{"compound": "tetragonal Cd2 Se1 Te2 Zn1", "space_group": "No. 119", "system": "sheared by +2.4% between the [001] and [100] axes", "method": "LDA", "calculated bandgap energy [eV]": 0.51}
{"compound": "tetragonal As1 Ba1 Be2 P1", "space_group": "No. 107", "method": "PBEsol", "remark": "without LO-TO splitting", "highest Γ-point phonon frequency [cm-1]": 535}